[B2GP-PLYP-D3(BJ)//ωB97X-D3(BJ)] dissociative electron capture by gaseous InClBr₂ to give InClBr⁻ and atomic bromine (remark: not checked against measurements): thermochemical threshold at 0 K = -0.20 eV
[r²SCAN+rVV10] Cu(111) clean surface, reaction BCl3 → BCl2* + Cl* (dissociative adsorption), 0.88 nm² supercell: ZPE(TS) − ZPE(adsorbed state) = -0.02 eV, ZPE contribution to the saddle-point energy relative to the separated reactants = -0.04 eV, change in zero-point energy on adsorption, before reaction = -0.02 eV, zero-point vibrational contribution to the energy of reaction, with the separated reactants as the zero of energy and the product as the final state = -0.04 eV
[PBE0-D3(BJ)//ωB97X-D3(BJ)] the gas-phase dissociation NEt2 → CH3CH2NCH2 + CH3, parent molecule: diethylaminyl radical (remark: not checked against measurements): ΔE_diss(0 K) = 1.18 eV
[LDA] wurtzite AlN with Ca on 16.7% of the cation sites and Zr on 16.7% of the cation sites, stress-free, one quasi-random Al32Ca8Zr8N48 cell, single domain (remark: not checked against measurements): piezoelectric coefficient e33 = 2.08 C/m², piezoelectric coefficient e31 = -0.78 C/m², piezoelectric coefficient e15 = -0.36 C/m², e31,f piezoelectric coefficient of a substrate-clamped film = -2.01 C/m²